Simulation summary

With r²SCAN+rVV10, we obtain for Tl2TeSe2 in C2/c a formation energy from the elements of -0.25 eV atom⁻¹.